We ran RPBE on the O atom at the [1-210]-axis symmetric tilt grain boundary on the (10-12) plane of hcp Ti (areal solute density 1/0.81 nm⁻²) (remark: the same calculation in r2SCAN missed its lab check) and found that its segregation energy from an interstitial site in bulk Ti (negative if bound) (most stable site) is -0.09 eV.